{"formula": "LaSbRu2O6", "sg": "R3", "xc": "PET-OMat-S (machine-learned potential)", "volume [Å3/atom]": 12.4}